Formula & Space group & Theory & Surface formation energy [J m-2] \\
\hline
B4ScW2(110) surface & No. 71 & r2SCAN & 2.75 \\